Calculated properties

RhTa₅ in P4/mmm
functional: PBEsol
softest optical mode frequency at q = 0 (negative if unstable): 73.34 cm-1

Hg₃PbTe₄ in P4̄3m
functional: SG4
ΔE_f: -0.06 eV atom⁻¹

SnTi in P6₃/mmc
functional: HSE06
mean density of states in a window of roughly ±0.2 eV centred on E_F: 0.335 states/eV per atom
Fermi-surface average of v_F: 4.226 10⁵ m/s

Cs2HgS2 in I4/mmm
functional: PET-OMat-S (machine-learned potential)
remark: without LO-TO splitting
highest Γ-point phonon frequency: 358 cm-1